First-principles data

V6Mo5Sn in Immm was studied in r²SCAN, where its V 3d orbital occupancy per atom equals 3.9, its V 3d-band center vs. EF (occupied states) equals -1.77 eV, its Mo 4d orbital occupancy per atom equals 5.4, its Mo 4d-band center vs. EF (occupied states) equals -2.26 eV, its Sn 5s orbital occupancy per atom equals 1.3 and its Sn 5s-band center vs. EF (occupied states) equals -8.84 eV.

Within r²SCAN+rVV10, C8H7N9O8 in P-1 is found to have a N 2p orbital occupancy per atom of 2.5 and a VBM-referenced center of mass of the occupied N 2p partial DOS of -5.41 eV.

Rb8I3BrCl4 in R-3m was studied in r²SCAN+rVV10, where its Cl 3p orbital occupancy per atom equals 5.8 and its VBM-referenced center of mass of the occupied Cl 3p partial DOS equals -1.44 eV.

Within r²SCAN, Zr5Si2As in I4/mcm is found to have an As 4p orbital occupancy per atom of 3.7 and an As 4p-band center vs. EF (occupied states) of -3.69 eV.

Within r²SCAN, Ba2Sn6Bi in P-3m1 is found to have a Ba 5p orbital occupancy per atom of 6.0, a Ba 5p-band center vs. EF (occupied states) of -14.33 eV, a Sn 5s orbital occupancy per atom of 1.6, a Sn 5s-band center vs. EF (occupied states) of -7.07 eV, a Sn 5p orbital occupancy per atom of 2.8 and a Sn 5p-band center vs. EF (occupied states) of -2.76 eV.

Within r²SCAN, ScZrRuCu in P4mm is found to have a Cu 3d orbital occupancy per atom of 9.7 and a Cu 3d-band center vs. EF (occupied states) of -3.38 eV.

Sc4PdAg2Ga in R-3m was studied in r²SCAN, where its Sc 3d orbital occupancy per atom equals 1.8, its Sc 3d-band center vs. EF (occupied states) equals -1.96 eV, its Pd 4d orbital occupancy per atom equals 9.3, its Pd 4d-band center vs. EF (occupied states) equals -3.53 eV, its Ag 4d orbital occupancy per atom equals 9.7 and its Ag 4d-band center vs. EF (occupied states) equals -5.53 eV.

Within r²SCAN, LaPdPb in P-62m is found to have a La 5d orbital occupancy per atom of 2.1, a La 5d-band center vs. EF (occupied states) of -2.33 eV, a La 4f orbital occupancy per atom of 0.2, a La 4f-band center vs. EF (occupied states) of -1.88 eV, a Pd 4d orbital occupancy per atom of 9.3 and a Pd 4d-band center vs. EF (occupied states) of -3.36 eV.

Within r²SCAN, Li2PdGa in F-43m is found to have a Pd 4d orbital occupancy per atom of 9.4, a Pd 4d-band center vs. EF (occupied states) of -3.28 eV, a Ga 4s orbital occupancy per atom of 1.3, a Ga 4s-band center vs. EF (occupied states) of -6.53 eV, a Ga 4p orbital occupancy per atom of 2.6 and a Ga 4p-band center vs. EF (occupied states) of -2.41 eV.

HfWGa in Pmmn was studied in r²SCAN, where its Ga 4p orbital occupancy per atom equals 2.5 and its Ga 4p-band center vs. EF (occupied states) equals -2.91 eV.

Sc3Rh2Cu in P4/mmm was studied in r²SCAN, where its Sc 3d orbital occupancy per atom equals 1.8, its Sc 3d-band center vs. EF (occupied states) equals -2.42 eV, its Rh 4d orbital occupancy per atom equals 8.4, its Rh 4d-band center vs. EF (occupied states) equals -2.90 eV, its Cu 3d orbital occupancy per atom equals 9.7 and its Cu 3d-band center vs. EF (occupied states) equals -3.30 eV.

Nb2V3W6 in C2/m was studied in r²SCAN, where its Nb 4d orbital occupancy per atom equals 4.4, its Nb 4d-band center vs. EF (occupied states) equals -2.03 eV, its V 3d orbital occupancy per atom equals 3.9, its V 3d-band center vs. EF (occupied states) equals -1.50 eV, its W 5d orbital occupancy per atom equals 5.0 and its W 5d-band center vs. EF (occupied states) equals -2.49 eV.

Within r²SCAN+U, CuHgPuO5 in C2/c is found to have a Cu 3d orbital occupancy per atom of 9.2, a VBM-referenced center of mass of the occupied Cu 3d partial DOS of -3.96 eV, a Hg 5d orbital occupancy per atom of 9.7, a VBM-referenced center of mass of the occupied Hg 5d partial DOS of -5.94 eV, a Pu 6d orbital occupancy per atom of 1.6 and a VBM-referenced center of mass of the occupied Pu 6d partial DOS of -4.10 eV.

Within r²SCAN+U, Ba2YWO6 in C2/m is found to have an O 2p orbital occupancy per atom of 5.0 and a VBM-referenced center of mass of the occupied O 2p partial DOS of -4.08 eV.

Mg6Ag2Al in Immm was studied in r²SCAN, where its Ag 4d orbital occupancy per atom equals 9.9, its Ag 4d-band center vs. EF (occupied states) equals -5.72 eV, its Al 3p orbital occupancy per atom equals 3.6 and its Al 3p-band center vs. EF (occupied states) equals -2.60 eV.

Within r²SCAN, Ba2Pd6BAs in R-3m is found to have a Ba 5p orbital occupancy per atom of 6.0, a Ba 5p-band center vs. EF (occupied states) of -13.44 eV, a Pd 4d orbital occupancy per atom of 9.4, a Pd 4d-band center vs. EF (occupied states) of -2.93 eV, a B 2p orbital occupancy per atom of 2.5 and a B 2p-band center vs. EF (occupied states) of -4.17 eV.

Within r²SCAN, YTa2Pd9 in P4/mmm is found to have an Y 4d orbital occupancy per atom of 2.0, an Y 4d-band center vs. EF (occupied states) of -3.87 eV, a Ta 5d orbital occupancy per atom of 3.7, a Ta 5d-band center vs. EF (occupied states) of -3.95 eV, a Pd 4d orbital occupancy per atom of 9.2 and a Pd 4d-band center vs. EF (occupied states) of -4.14 eV.

Mn2Pt5Cu in I4/mmm was studied in r²SCAN, where its Mn 3d orbital occupancy per atom equals 5.5, its Mn 3d-band center vs. EF (occupied states) equals -2.90 eV, its Pt 5d orbital occupancy per atom equals 9.0, its Pt 5d-band center vs. EF (occupied states) equals -3.39 eV, its Cu 3d orbital occupancy per atom equals 9.8 and its Cu 3d-band center vs. EF (occupied states) equals -2.31 eV.

V8Al7 in P42/mnm was studied in r²SCAN, where its V 3d orbital occupancy per atom equals 4.0, its V 3d-band center vs. EF (occupied states) equals -1.50 eV, its Al 3p orbital occupancy per atom equals 2.4 and its Al 3p-band center vs. EF (occupied states) equals -3.39 eV.

Within r²SCAN+rVV10, C11H8IN3O2 in P-1 is found to have a C 2p orbital occupancy per atom of 2.6, a VBM-referenced center of mass of the occupied C 2p partial DOS of -4.83 eV, a H 1s orbital occupancy per atom of 0.6, a VBM-referenced center of mass of the occupied H 1s partial DOS of -6.51 eV, an O 2p orbital occupancy per atom of 4.6 and a VBM-referenced center of mass of the occupied O 2p partial DOS of -3.93 eV.

Within r²SCAN+rVV10, (N2H5)(H2PO4) in P212121 is found to have a P 3p orbital occupancy per atom of 1.1, a VBM-referenced center of mass of the occupied P 3p partial DOS of -5.01 eV, an O 2p orbital occupancy per atom of 5.0, a VBM-referenced center of mass of the occupied O 2p partial DOS of -2.75 eV, a N 2p orbital occupancy per atom of 3.8 and a VBM-referenced center of mass of the occupied N 2p partial DOS of -5.37 eV.

Within r²SCAN+rVV10, Y6Si2Te3S in C2/m is found to have a Te 5p orbital occupancy per atom of 4.6, a Te 5p-band center vs. EF (occupied states) of -3.94 eV, a S 3p orbital occupancy per atom of 4.7 and a S 3p-band center vs. EF (occupied states) of -5.18 eV.

Within r²SCAN, ScCuAs2 in I4/mmm is found to have a Sc 3d orbital occupancy per atom of 1.9, a Sc 3d-band center vs. EF (occupied states) of -2.59 eV, a Cu 3d orbital occupancy per atom of 9.7, a Cu 3d-band center vs. EF (occupied states) of -3.23 eV, an As 4s orbital occupancy per atom of 1.7 and an As 4s-band center vs. EF (occupied states) of -11.26 eV.

Within r²SCAN, SrAu4In4 in P42/nmc is found to have an Au 5d orbital occupancy per atom of 9.6, an Au 5d-band center vs. EF (occupied states) of -4.93 eV, an In 5s orbital occupancy per atom of 1.3, an In 5s-band center vs. EF (occupied states) of -5.63 eV, an In 5p orbital occupancy per atom of 2.3 and an In 5p-band center vs. EF (occupied states) of -3.34 eV.

Ca8La in I4/mmm was studied in r²SCAN, where its La 5d orbital occupancy per atom equals 3.1, its La 5d-band center vs. EF (occupied states) equals -0.68 eV and its La 4f orbital occupancy per atom equals 0.038.

Within r²SCAN+rVV10, BiO(NO3) in Pcca is found to have a Bi 6s orbital occupancy per atom of 1.8, a VBM-referenced center of mass of the occupied Bi 6s partial DOS of -7.97 eV, a Bi 6p orbital occupancy per atom of 1.3, a VBM-referenced center of mass of the occupied Bi 6p partial DOS of -3.84 eV, a N 2p orbital occupancy per atom of 1.8 and a VBM-referenced center of mass of the occupied N 2p partial DOS of -7.79 eV.

langasite-type La3Ga5GeO14 was studied in r²SCAN, where its La 5d orbital occupancy per atom equals 1.0, its VBM-referenced center of mass of the occupied La 5d partial DOS equals -2.17 eV, its La 4f orbital occupancy per atom equals 0.2, its VBM-referenced center of mass of the occupied La 4f partial DOS equals -1.36 eV, its Ga 4s orbital occupancy per atom equals 0.5 and its VBM-referenced center of mass of the occupied Ga 4s partial DOS equals -5.01 eV.

TiPt3Ga in C2/c was studied in r²SCAN, where its Ti 3d orbital occupancy per atom equals 2.8, its Ti 3d-band center vs. EF (occupied states) equals -2.80 eV, its Pt 5d orbital occupancy per atom equals 8.9, its Pt 5d-band center vs. EF (occupied states) equals -3.84 eV, its Ga 4s orbital occupancy per atom equals 1.2 and its Ga 4s-band center vs. EF (occupied states) equals -7.76 eV.

La4IrSn8 in Pmm2 was studied in r²SCAN, where its La 5d orbital occupancy per atom equals 2.2, its La 5d-band center vs. EF (occupied states) equals -1.90 eV, its La 4f orbital occupancy per atom equals 0.1, its La 4f-band center vs. EF (occupied states) equals -1.26 eV, its Ir 5d orbital occupancy per atom equals 8.2 and its Ir 5d-band center vs. EF (occupied states) equals -2.58 eV.

Within r²SCAN, V5GaSi2 in I4/mcm is found to have a Si 3p orbital occupancy per atom of 3.0 and a Si 3p-band center vs. EF (occupied states) of -4.02 eV.

Within r²SCAN, HfRhCu2 in I4/mmm is found to have a Hf 5d orbital occupancy per atom of 3.1, a Hf 5d-band center vs. EF (occupied states) of -3.39 eV, a Rh 4d orbital occupancy per atom of 8.4, a Rh 4d-band center vs. EF (occupied states) of -3.10 eV, a Cu 3d orbital occupancy per atom of 9.7 and a Cu 3d-band center vs. EF (occupied states) of -3.35 eV.

Cs3SrNp2O9 in P3m1 was studied in r²SCAN+U, where its O 2p orbital occupancy per atom equals 4.7 and its VBM-referenced center of mass of the occupied O 2p partial DOS equals -1.67 eV.